| formula | symmetry | case | measured | theory | remark | result |
|---|---|---|---|---|---|---|
| tetragonal strontium palladium antimonide SrPd2Sb2 | P4/nmm, #129 | - | band gap = 0 eV (CaBe2Ge2 type, a metal, no gap) | DFT-HSE06 | - | theoretical Eg 0.0 eV |
| tetragonal hafnium zirconium titanium nitride HfZrTi2N4 | P4mm, #99 | (110) surface plane, 8.8 Å thick film | - | DFT-HSE06 | - | electron work function 2.1 eV |
| monoclinic barium zirconium tungsten nitride BaZrWN4 | P21/m, #11 | - | - | DFT-PBEsol | - | theoretical widest band gap in the vicinity of the Fermi level 1.691 eV; theoretical energy gap between occupied and unoccupied states 1.691 eV |
| trigonal zirconium nickel silicide Zr2Ni12Si7 | P-3, #147 | - | - | rVV10 | - | near-Fermi-level density of states (DOS, window half-width ≈ 0.4 eV) 0.538 states/eV per atom |
| monoclinic manganese titanium selenide Mn2TiSe4 | Cm, #8 | (010) surface plane, 3.5 Å thick film | - | DFT-HSE06 | - | ionization energy 6.3 eV |
| monoclinic nickel aluminum phosphide Ni2AlP | P21/c, #14 | (010) surface plane, 13.6 Å thick film | - | HISS | - | electron work function 4.8 eV |
| tetragonal Sr-Mg-In-Al compound Sr2MgIn3Al4 | P-4m2, #115 | Ga on the Al site (site 1 of 3), 1 in every 16 substituted | - | rVV10 | doubtful: it includes the strain energy of another functional's geometry | energy of substitution -0.2 eV |
| tetragonal La-Ir-Sn compound LaIrSn3 | I4mm, #107 | (100) surface plane, 7.1 Å thick film | - | optB88-vdW | - | electron work function 4.2 eV |
| CaGeO3 perovskite | Pnma, #62 | S on the O site (4-fold site), 1 in every 24 substituted | - | DFT-HSE06 | - | energy of substitution 4.7 eV |
| orthorhombic tin aluminum oxide SnAl4O7 | Pmn21, #31 | S on the O site (site 4 of 4), 1 in every 28 substituted | - | DFT-HSE06 | - | energy of substitution 4.0 eV |
| tetragonal BrCs2N3 | P4/mbm, #127 | (100) surface plane, 12.5 Å thick film | - | DFT-PBEsol | - | γ_surf 0.2 J/m2 |
| SrLaTi2O6 | Pmn21 | neutral Sr-on-La antisite, 40-atom cell, from the pure elements | - | MACE-MPA-0 (machine-learned potential) | - | ΔEf 0.2 eV |
| trigonal titanium carbide Ti2C | P-3m1, #164 | - | - | AM05 | - | E_form -0.7 eV per atom |
| Ga6NP3As2 | P1 | Te substituting for P (site 1 of 3), 1 in 6 | - | DFT-r2SCAN | - | a 3.879 Å; lattice parameter b 6.640 Å; c-axis length 10.18 Å; average distance from the impurity site to the 4 nearest atoms 2.661 Å; relative change in volume per atom 4.112 % |
| HgGeSb2 | I-42d | (110) surface, 6.7 Å film | - | DFT-PBEsol | doubtful | electron work function 4.7 eV |
| CuAu-ordered AlCuS2 | - | Co on the Cu site, 1 in every 16 substituted | - | Hartree-Fock | - | total magnetization of the cell 2 μB; maximum atom-resolved spin moment 1.953 μB |